Calculations on CaSc5Pd6 (space group P4/mmm, tetragonal) with DFT (r2SCAN) yield a density of 6.76 g/cm³, a decomposition energy (negative if stable) of 0 meV atom⁻¹, an E_coh per atom of 4.78 eV/atom and a density of states at the Fermi energy of 0.55 per eV per atom.